formula  space group  theory  theoretical E<sub>g</sub> (direct) [eV]
MgSiF<sub>6</sub>  R-3  HSE06  10.41